DFT results

[SevenNet-l3i5 (machine-learned potential)] ThSbSe in P4/nmm: lowest optical phonon at the zone centre (negative if imaginary) = 45.37 cm⁻¹
[TPSS] HfTi2N3 in I4/mmm, -1.2% equibiaxial strain in (100): density of states within about 0.2 eV of the Fermi level = 0.355 states/eV per atom
[PBEsol] SnSiO4 in Ima2: mean electron effective mass = 0.73 electron masses
[PBE0@PBE] W3MoO12 in P4: computed band gap = 2.69 eV
[PBE+U] FeCrO4, 2D sheet, uniaxial ΔL/L0 = +1.5% along the in-plane direction orthogonal to a shortest lattice vector (remark: doubtful): work function = 7.57 eV
[PBEsol] willemite-II Si3N4 in I-43d, +2.4% biaxial strain in the (111) plane, other dimensions held: mean in-plane stress, positive in tension = 14.46 GPa
[CHGNet 0.3.0 (machine-learned potential)] Ti3Si in P42/n: volume = 16.3 Å³ per atom
[HSE06@PBE] Sn2GeSiO8 in R3m: computed band gap = 4.12 eV
[HSE06@PBE] Zn2CdGa2GeO8 in Cm: computed smallest direct gap = 2.309 eV
[rVV10] ZnAl2P2I2 in R3m, at 4 gigapascals: density of states within about 0.4 eV of the Fermi level = 0.355 states/eV per atom
[PET-OMat-S (machine-learned potential)] MnFe4Co3 in Pm, uniaxially strained by -0.5% along [001]: volume = 11.5 Å³ per atom
[PBE] HfWGe2Si2 in C2: density of states within about 0.2 eV of the Fermi level = 0.261 states/eV per atom
[r2SCAN+D3(BJ)] simple cubic Sb, starting from the Pm-3m structure (remark: doubtful): density of states within about 0.4 eV of the Fermi level = 0.442 states/eV per atom
[PBE] Ba3TaTi2O9 in P4/mmm, +2% uniaxial strain along [110]: volume = 13.7 Å³ per atom
[PBEsol] Hf2Zr3N5 in C2/m, -1.2% equibiaxial strain in (010): computed band gap = 0.00 eV
[PBE] Ti4CoBi2 in I4/mcm: net magnetic moment = 0.00 μB per atom